formula & case & functional & remark & transition level above valence band of ZnO (+2/+1) [eV] \\
\hline
Zn vacancy near the interface of amorphous Al2O3 on ZnO(11-20) & 2.3 Å from interface 1 on the ZnO side & HSE06 hybrid DFT & one site in one model; the defect moves or rebonds away from this site; this method missed its lab check & 0.66 \\